Simulation summary

formula; space group; theory; formation energy [eV per atom]
CuNbPd₂; P4/mmm; PET-OMat-S (machine-learned potential); -0.05
AuIn₂Pd₃; Amm2; HSE06 hybrid DFT; -0.61
LuSb₂Te₂Y₃; Cm; r2SCAN+D3(BJ)-ATM; -1.49
N₄TiV₂W; P3m1; r2SCAN meta-GGA; -1.21
Hf2MoC3; P-3m1; RPA@r2SCAN; -0.71
Cd₂MgSTe₂; P3m1; PBEsol+D3(BJ); -0.52
Al₄InN₅; R-3m; DFT (PBEsol); -1.01
AsGa₃PSb; Cm; DFT-LDA; -0.25
BiSb₃Se₄Te₂; Pm; rev-vdW-DF2; -0.22
GeO₆SnTi; P312; DFT (PBEsol); -2.14
Fr₂I₆KLa; Fm-3m; PET-MAD-S 1.6+D3(BJ) (machine-learned potential); -1.96
Bi₃CsMg₄; P4/mmm; r2SCAN meta-GGA; -0.50